DFT results

BaFe2S3 (Amm2), species: O2 by r2SCAN+rVV10 -> negative of the reaction energy for O2 uptake 5.09 eV per molecule, first-step O2 uptake by mass 10.3 %